Compound & Symmetry & System & Method & Magnetization M [μ_B/atom] \\
\hline
Co (cobalt) & Fm3̄m & (111) face, 8.0 Å thick & DFT-PBEsol & 1.7 \\